HSE06-D3(BJ)//r2SCAN+rVV10 run on hydrogen-terminated silicon (111) with one Si-H bond per top-layer atom, etch step (*Si)SiH(OH)2 + HCl(g) → *SiH + SiHCl(OH)2(g) (HCl breaking the last Si-Si back bond), 1.15 nm² surface cell (remark: not checked against measurements) finished: pre-reaction adsorption energy (negative = favorable) = -0.32 eV, reaction energy from separated reactants to separated products = -0.67 eV, adsorbed product complex energy with respect to the isolated reactants = -0.99 eV, E_des of the gaseous product = 0.32 eV
HSE06-D3(BJ)//r2SCAN+rVV10 run on low-cristobalite SiO2(101) with 4.9 single silanol groups per square nanometre, reaction O-Hf(C5H5)(NMe2)2* + O3 → O-Hf(NMe2)2(C5H5O3)* (oxidant's insertion; following O-H* + HfCp(NMe2)3 → O-Hf(C5H5)(NMe2)2* + HNMe2; the grafted Hf is bonded to one O of the surface), 1.63 nm² surface cell (remark: not checked against measurements; an electron probably moves on adsorption; its electronic state is in doubt; the surface has already gained unpaired spins) finished: adsorption energy prior to reaction, negative for binding = -0.42 eV